First-principles data

AlCu2Pt [P4/mmm] | PBEsol | compression modulus 185 GPa